DFT results

Formula; Symmetry; Method; Result
tetragonal Au2AgTa; P4/mmm; r²SCAN; "plasma frequency 6.50 eV; square root of the mean-square Fermi velocity 7.22 ×10⁵ m/s; bulk resistivity × electron mean free path 8.85 ×10⁻¹⁶ Ω m²; minimum plasma frequency 5.32 eV; largest principal value of ωp 7.02 eV; resistivity × MFP along the best axis 7.71 ×10⁻¹⁶ Ω m²"
monoclinic GaZn4; C2/m; r²SCAN; "plasma frequency 9.01 eV; square root of the mean-square Fermi velocity 14.3 ×10⁵ m/s; bulk resistivity × electron mean free path 9.13 ×10⁻¹⁶ Ω m²; minimum plasma frequency 6.82 eV; largest principal value of ωp 10.11 eV; resistivity × MFP along the best axis 7.47 ×10⁻¹⁶ Ω m²"
cubic PuSb; Fm-3m; r2SCAN+rVV10; "plasma frequency 1.59 eV; square root of the mean-square Fermi velocity 3.48 ×10⁵ m/s; bulk resistivity × electron mean free path 83.4 ×10⁻¹⁶ Ω m²"
orthorhombic InAuY4O; Cmcm; r²SCAN; "plasma frequency 1.27 eV; square root of the mean-square Fermi velocity 2.36 ×10⁵ m/s; bulk resistivity × electron mean free path 81.6 ×10⁻¹⁶ Ω m²; minimum plasma frequency 1.05 eV; largest principal value of ωp 1.40 eV; resistivity × MFP along the best axis 71.5 ×10⁻¹⁶ Ω m²"
monoclinic Zn5AuMg6; P2/m; r²SCAN; "plasma frequency 7.53 eV; square root of the mean-square Fermi velocity 11.4 ×10⁵ m/s; bulk resistivity × electron mean free path 10.4 ×10⁻¹⁶ Ω m²; minimum plasma frequency 7.23 eV; largest principal value of ωp 7.81 eV; resistivity × MFP along the best axis 9.75 ×10⁻¹⁶ Ω m²"
tetragonal Ga5CoCe; P4/mmm; r²SCAN; "plasma frequency 3.13 eV; square root of the mean-square Fermi velocity 3.64 ×10⁵ m/s; bulk resistivity × electron mean free path 20.2 ×10⁻¹⁶ Ω m²; minimum plasma frequency 2.35 eV; largest principal value of ωp 3.46 eV; resistivity × MFP along the best axis 16.9 ×10⁻¹⁶ Ω m²"
orthorhombic RhRu2LaB2; Cmmm; r²SCAN; "plasma frequency 4.28 eV; square root of the mean-square Fermi velocity 4.46 ×10⁵ m/s; bulk resistivity × electron mean free path 13.1 ×10⁻¹⁶ Ω m²; minimum plasma frequency 3.63 eV; largest principal value of ωp 5.24 eV; resistivity × MFP along the best axis 9.15 ×10⁻¹⁶ Ω m²"
monoclinic Pt2Pd5; C2/m; r²SCAN; "plasma frequency 5.75 eV; square root of the mean-square Fermi velocity 3.65 ×10⁵ m/s; bulk resistivity × electron mean free path 6.92 ×10⁻¹⁶ Ω m²; minimum plasma frequency 5.49 eV; largest principal value of ωp 5.95 eV; resistivity × MFP along the best axis 6.66 ×10⁻¹⁶ Ω m²"
monoclinic Cr2Mo6V3; C2/m; r²SCAN; "plasma frequency 4.13 eV; square root of the mean-square Fermi velocity 3.86 ×10⁵ m/s; bulk resistivity × electron mean free path 13.0 ×10⁻¹⁶ Ω m²; minimum plasma frequency 3.46 eV; largest principal value of ωp 4.86 eV; resistivity × MFP along the best axis 10.5 ×10⁻¹⁶ Ω m²"
Ba2AgGe2Si; Fmmm; r²SCAN; "plasma frequency 0.95 eV; square root of the mean-square Fermi velocity 2.52 ×10⁵ m/s; bulk resistivity × electron mean free path 157 ×10⁻¹⁶ Ω m²; minimum plasma frequency 0.79 eV; largest principal value of ωp 1.17 eV; resistivity × MFP along the best axis 110 ×10⁻¹⁶ Ω m²"
ThRu2B2; Fddd; r²SCAN; "plasma frequency 3.44 eV; square root of the mean-square Fermi velocity 4.90 ×10⁵ m/s; bulk resistivity × electron mean free path 21.3 ×10⁻¹⁶ Ω m²; minimum plasma frequency 2.89 eV; largest principal value of ωp 4.11 eV; resistivity × MFP along the best axis 15.3 ×10⁻¹⁶ Ω m²"
tetragonal SnIr5Mg2Si2; P4/mbm; r²SCAN; "plasma frequency 4.30 eV; square root of the mean-square Fermi velocity 6.69 ×10⁵ m/s; bulk resistivity × electron mean free path 18.9 ×10⁻¹⁶ Ω m²; minimum plasma frequency 2.95 eV; largest principal value of ωp 6.17 eV; resistivity × MFP along the best axis 9.92 ×10⁻¹⁶ Ω m²"
rhombohedral Ga3Rh2Li3; R3m; r²SCAN; "plasma frequency 5.30 eV; square root of the mean-square Fermi velocity 6.34 ×10⁵ m/s; bulk resistivity × electron mean free path 12.5 ×10⁻¹⁶ Ω m²; minimum plasma frequency 3.11 eV; largest principal value of ωp 6.11 eV; resistivity × MFP along the best axis 9.77 ×10⁻¹⁶ Ω m²"
cubic SnIr2Mg; Fm-3m; r²SCAN; "plasma frequency 4.35 eV; square root of the mean-square Fermi velocity 5.52 ×10⁵ m/s; bulk resistivity × electron mean free path 21.1 ×10⁻¹⁶ Ω m²"
tetragonal ZrHfSb; I4/mmm; r²SCAN; "plasma frequency 3.93 eV; square root of the mean-square Fermi velocity 4.84 ×10⁵ m/s; bulk resistivity × electron mean free path 16.1 ×10⁻¹⁶ Ω m²; minimum plasma frequency 2.96 eV; largest principal value of ωp 4.34 eV; resistivity × MFP along the best axis 13.6 ×10⁻¹⁶ Ω m²"
monoclinic AlMn2Ag2S6; C2/m; r²SCAN; "plasma frequency 1.49 eV; square root of the mean-square Fermi velocity 2.94 ×10⁵ m/s; bulk resistivity × electron mean free path 74.7 ×10⁻¹⁶ Ω m²; minimum plasma frequency 1.17 eV; largest principal value of ωp 1.96 eV; resistivity × MFP along the best axis 48.9 ×10⁻¹⁶ Ω m²"
Mg2Pd2In; R-3m; r²SCAN; "plasma frequency 6.93 eV; square root of the mean-square Fermi velocity 9.77 ×10⁵ m/s; bulk resistivity × electron mean free path 10.4 ×10⁻¹⁶ Ω m²; minimum plasma frequency 5.49 eV; largest principal value of ωp 7.55 eV; resistivity × MFP along the best axis 9.13 ×10⁻¹⁶ Ω m²"
tetragonal AlTi2HfC; P4/mmm; r²SCAN; "plasma frequency 3.40 eV; square root of the mean-square Fermi velocity 3.17 ×10⁵ m/s; bulk resistivity × electron mean free path 14.1 ×10⁻¹⁶ Ω m²; minimum plasma frequency 3.26 eV; largest principal value of ωp 3.66 eV; resistivity × MFP along the best axis 12.4 ×10⁻¹⁶ Ω m²"
hexagonal AlInHf4N2; P-6m2; r²SCAN; "plasma frequency 3.94 eV; square root of the mean-square Fermi velocity 5.63 ×10⁵ m/s; bulk resistivity × electron mean free path 18.5 ×10⁻¹⁶ Ω m²; minimum plasma frequency 2.77 eV; largest principal value of ωp 4.41 eV; resistivity × MFP along the best axis 15.4 ×10⁻¹⁶ Ω m²"
YB2C; Pbam; r²SCAN; "plasma frequency 3.72 eV; square root of the mean-square Fermi velocity 5.20 ×10⁵ m/s; bulk resistivity × electron mean free path 20.2 ×10⁻¹⁶ Ω m²; minimum plasma frequency 3.19 eV; largest principal value of ωp 4.41 eV; resistivity × MFP along the best axis 14.7 ×10⁻¹⁶ Ω m²"
monoclinic In3NiMg; P21/m; r²SCAN; "plasma frequency 4.98 eV; square root of the mean-square Fermi velocity 7.63 ×10⁵ m/s; bulk resistivity × electron mean free path 16.1 ×10⁻¹⁶ Ω m²; minimum plasma frequency 4.19 eV; largest principal value of ωp 5.86 eV; resistivity × MFP along the best axis 11.6 ×10⁻¹⁶ Ω m²"
NbWMo4; Cmmm; r²SCAN; "plasma frequency 7.05 eV; square root of the mean-square Fermi velocity 8.13 ×10⁵ m/s; bulk resistivity × electron mean free path 8.59 ×10⁻¹⁶ Ω m²; minimum plasma frequency 6.94 eV; largest principal value of ωp 7.24 eV; resistivity × MFP along the best axis 8.26 ×10⁻¹⁶ Ω m²"
orthorhombic Ga2MoHf; Pnma; r²SCAN; "plasma frequency 2.80 eV; square root of the mean-square Fermi velocity 3.53 ×10⁵ m/s; bulk resistivity × electron mean free path 24.2 ×10⁻¹⁶ Ω m²; minimum plasma frequency 2.18 eV; largest principal value of ωp 3.08 eV; resistivity × MFP along the best axis 20.4 ×10⁻¹⁶ Ω m²"
hexagonal U5Ge4; P63/mcm; r²SCAN; "plasma frequency 1.58 eV; square root of the mean-square Fermi velocity 1.66 ×10⁵ m/s; bulk resistivity × electron mean free path 43.2 ×10⁻¹⁶ Ω m²; minimum plasma frequency 1.11 eV; largest principal value of ωp 2.23 eV; resistivity × MFP along the best axis 29.1 ×10⁻¹⁶ Ω m²"